With rev-vdW-DF2//PBE0-D3(BJ), we obtain for the gas-phase reaction AlH2(iPr-amd) → AlH(CH3CH(CH3)NC(CH2)NCH(CH3)CH3) + H2 (iPr-amd: N,N'-diisopropylacetamidinate) (remark: not checked against measurements) a reaction enthalpy at 298 K of 144.9 kJ/mol.
With r2SCAN+rVV10, we obtain for the polar Pca2₁ phase of ZrO2 with 18.8 cat.% Sb and compensating vacancies on 4.69% of O sites (zero external stress, random alloy modelled by one Zr26Sb6O61 SQS) a mean Born effective charge of Sb of 4.29 e, a mean Born effective charge of Zr of 5.42 e and a mean Born effective charge of O of -2.73 e.
With rev-vdW-DF2, we obtain for surface decomposition of Mo(CH3NCH2)* to Mo* + CH3NCH2* over Mo(111) (remark: this method puts whole depositions too far uphill) a reaction energy (each species adsorbed separately) of -0.06 eV.
With r2SCAN+rVV10//rev-vdW-DF2, we obtain for the reaction N2* → 2 N* on Si-terminated ZrSi2(021) (axes c < a < b) (remark: not checked against measurements) a reaction energy (each species adsorbed separately) of -2.19 eV.
Calculations on the AlCl3/ZrN(100) adsorption system with a bare substrate (coverage 0.73 × 10¹⁴ cm⁻², molecular state) with rev-vdW-DF2 (remark: the same calculation in r2SCAN+rVV10 missed its lab check) yield an adsorption energy (against half a free Al2Cl6 molecule) of -2.60 eV.
Calculations on CHOH(ads) → COH(ads) + H(ads) on the Ru(0001) surface with rev-vdW-DF2 (remark: this method missed its lab check; the saddle is mainly another motion than the bond's breaking) yield an activation barrier from the adsorbed reactant of 0.18 eV.
With DFT-PBEsol, we obtain for the band of the antisymmetric N-C stretch of CH3 bonded to N (mixed with the rock of CH3 bonded to N; bend of OH bonded to Si; the lower in wavenumber of 2 such; one mode per cell) at the reacting site before the step O-Hf(C5H5)(NMe2)2* → O-HfH(C5H5)(NMe2)* + MeN=CH2 (earlier: HfCp(NMe2)3 binds at O-H and loses NMe2 as HNMe2) on hydroxylated α-cristobalite SiO2(101) (single silanols, 4.9 OH/nm²) (slab model with a cell area of 1.6 nm²) (remark: not checked against measurements) an infrared intensity (per cell, field normal to the surface) of 0.5 km/mol.
Calculations on substitutional Al on the Zr site paired with a missing O atom in ordered Hf0.5Zr0.5O2 [Pc] (polar orthorhombic phase, Hf and Zr in alternate (001) planes, charge +2, spin 1/2, on the O site with 2 Hf and 2 Zr at a mean 2.19 Å, about C1 symmetry, nucleus: Al with 6 O at 1.92 to 1.98 Å, part of the defect, 1.95 Å from the atom with the most spin) with hybrid DFT (HSE06) yield a quadrupole coupling eQVzz/h of ²⁷Al of 3.52 MHz, a field-gradient asymmetry η of 0.55, a net spin on the atom (in its Voronoi cell) of -0.009 electrons, a net s spin on the atom (in its PAW sphere) of -0.003 electrons, a net p spin on the atom (in its PAW sphere) of -0.004 electrons and a net d spin on the atom (in its PAW sphere) of -0.001 electrons.
Calculations on one Hf atom on free-standing monolayer h-BN with a six-atom hole (one ring) whose 6 rim atoms each carry one H with HSE06+rVV10 on r2SCAN+rVV10 geometries (remark: the same calculation in r2SCAN+rVV10 missed its lab check; a lower state that displaces an atom of the sheet isn't counted) yield a binding energy (at its deepest site, against the free atom, positive if bound) of 1.10 eV and an energy relative to an adatom on the pristine sheet (at its deepest site) of -0.32 eV.
Calculations on an In atom (bonded to 5 O at 2.12 to 2.26 Å) in amorphous InGaO_x (In/Ga = 1/1) (quenched sample no. 4, free of defects) with LAK on r2SCAN geometries (remark: such values missed their lab check, which had only other elements; a learned potential made the glass) yield a quadrupole coupling C_Q of ¹¹⁵In of 258 MHz.
Calculations on an O atom (neighbours In at 2.13 Å (which has 6 O), In at 2.17 Å (5 O), In at 2.18 Å (5 O), In at 2.23 Å (6 O)) in a-InGaZnO (In:Ga:Zn = 5:1:6) (quenched sample no. 1, free of defects) with DFT (r2SCAN) (remark: not checked against measurements; a learned potential made the glass) yield an initial-state O 1s binding-energy shift (relative to its element's mean in the defect-free film) of 0.12 eV.
With HSE06+rVV10 on r2SCAN+rVV10 geometries, we obtain for isolated Co atom on free-standing monolayer h-BN with a tetravacancy (one N and its 3 neighbours removed) whose 6 rim sites are occupied by O (remark: the same calculation in r2SCAN+rVV10 missed its lab check) a binding energy (at its deepest site, against the free atom, positive if bound) of 0.27 eV, an energy relative to the free atom (at the transition state for passing through) of 0.33 eV, an energy relative to an adatom on the pristine sheet (at its deepest site) of -0.01 eV and an energy relative to an adatom on the pristine sheet (at the transition state for passing through) of 0.59 eV.
Calculations on centrosymmetric orthorhombic (Pbcn) Hf0.5Zr0.5O2 with La dopants on 3.12% and Ta dopants on 3.12% of the metal sites (zero external stress, random alloy modelled by one Hf15Zr15LaTaO64 SQS) with r2SCAN+rVV10 (remark: not checked against measurements) yield a calculated band gap (counting any defect levels) of 4.7 eV.
With transition-state theory with Eckart tunneling on ωB97M-V//ωB97X-D3(BJ), we obtain for the homogeneous gas reaction in which Ir(CH2CHCH2)(CO)3 oxidatively adds NH3 to afford IrH(CH2CHCH2)(NH2)(CO)3 (remark: this method missed its lab check on rates; may be far slower at low pressure) a log10 of the reaction probability per collision (100 °C, high-pressure limit) of -29.1, a log10 of the reaction probability per collision (200 °C, high-pressure limit) of -23.9, a log10 of the reaction probability per collision (300 °C, high-pressure limit) of -20.4 and a log10 of the reaction probability per collision (400 °C, high-pressure limit) of -17.9.
Calculations on the aqueous cleavage of the Si-O bond of SiF3-OSi(CH3)3 (a cluster model of a silylated oxide or low-k film) by water (helped by H3PO4) (3 further explicit waters, etchant at 1 mol/L, associative path) with ωB97M-V/C-PCM//B3LYP-D4 (remark: this method missed its lab check; in ωB97M-V/SMD it lies below a neighboring minimum, so is no barrier from that side) yield a Gibbs energy of the second transition state relative to the separated reactants (H transfer, 25 °C) of 32.0 kJ/mol.
Calculations on the aqueous conversion of [Pb(NO3)2(H2O)2] (roughly pentagonal pyramidal, singlet, ligand bound by 4 O) to [Pb(NO3)2(H2O)] (square pyramidal, singlet, ligand bound by 4 O) (balanced by liquid water; ligand, in any protonation state: nitrate) with LC-ωPBE-D3(BJ)/SMD//B3LYP-D4 with no outer waters (remark: not checked against measurements; a structure keeps a stray imaginary mode) yield a standard Gibbs energy change at 25 °C of -1.7 kJ/mol.
Calculations on Cl at a vacancy trap on the Si sublattice of Si2 Ti1 [Fddd] (Cl coordinated by 5 Ti and 9 Si) with DFT (r2SCAN) yield a shortest Cl-Ti distance of 2.50 Å, a shortest Cl-Si distance of 2.80 Å and a distance of Cl from the nearest ideal Si site (a vacated one) of 0.02 Å.
With HSE06 on r2SCAN geometries, we obtain for interstitial Ru in amorphous InGaZnO4 (charge q = +4, E_F − E_VBM = E_g/2, mean of the per-cell minimum-energy sites) (remark: not checked against measurements; a learned potential made the glass) a solution energy (against a free Ru atom) of -7.35 eV.
With PBE0-D3(BJ)//ωB97X-D3(BJ), we obtain for the gas-phase electron-impact dissociative ionization e + SnH2F2 → SnHF2⁺ + H + 2e (remark: not checked against measurements) a thermochemical threshold energy at 0 K of 11.92 eV.
Calculations on a Ga atom (bonded to 4 O; 3.35 Å from the defect) at an O vacancy holding two H (charge +2; as one H on metal and a hydroxyl; the missing O was bonded to 4 Ga; nearest metals Ga at 1.8 Å, Ga at 2.1 Å, Ga at 2.2 Å, Ga at 2.4 Å and Ga at 3.3 Å) in amorphous form of Ga2O3 with DFT (r2SCAN) (remark: such values missed their lab check; a learned potential made the glass) yield a quadrupole coupling C_Q of ⁷¹Ga of 21.9 MHz and a field-gradient asymmetry η of 0.75.
With HSE06 on r2SCAN geometries, we obtain for a Zn atom (neighbours O at 1.86, 1.96 and 1.98 Å; nearest metal Zn at 2.87 Å; 2.13 Å from the defect) at an O vacancy (charge +1; the missing O was bonded to 1 In, 1 Ga and 1 Zn; nearest metals In at 1.8 Å, Zn at 2.1 Å, Ga at 2.8 Å, In at 3.0 Å and Ga at 3.3 Å) in InGaZnO4 in a low-density amorphous state at 5.24 g/cm³ (remark: a learned potential made the glass; this form is never the stable one in HSE06) a net s spin on the atom (in its PAW sphere) of 0.002 electrons, a net p spin on the atom (in its PAW sphere) of 0.005 electrons and a net d spin on the atom (in its PAW sphere) of 0.005 electrons.
Calculations on wz-GaN:Zn,Ta with 4.17% Zn and 2.08% Ta as percentages of all cation sites (zero external stress, random alloy modelled by one Ga45Zn2TaN48 SQS) with DFT (r2SCAN) (remark: not checked against measurements) yield a longitudinal sound speed along c at open circuit of 7.88 km/s.
Calculations on F-decorated O vacancy near the interface of amorphous HfO2 on amorphous InGaZnO4 (in the amorphous InGaZnO4, 1.0 Å away from interface 1) with DFT (r2SCAN) (remark: one site in one model; one charge is only metastable; includes a wider rearrangement of the stack; the same calculation in HSE06 missed its lab check) yield a transition level above valence band of amorphous InGaZnO4 (+1/0) of 3.66 eV and a transition level above valence band of amorphous InGaZnO4 (+1/-1) of 2.76 eV.
Calculations on a Si atom (bonded to H and 3 N) of intact adsorbed SiH(NMe2)3 on hydroxylated (-111) face of monoclinic-phase HfO2 bearing 2.3 terminal and 2.3 bridging OH groups per square nanometer (0.76 nm⁻² coverage) with PBEsol ΔSCF on r2SCAN+rVV10 geometries (remark: its lab check passed, but had no case like this) yield a core-level Si 2p3/2 binding energy (from the vacuum level of the adsorbate-free surface, calibrated to one measured line) of 106.42 eV.